Calculated properties

Formula, Space group, Method, ΔE_mix vs. R-3c CdCO3 and R-3c ZnCO3 [meV/atom]
ordered Zn0.5Cd0.5CO3, "R-3, No. 148", PET-OMat-S (machine-learned potential), 0.212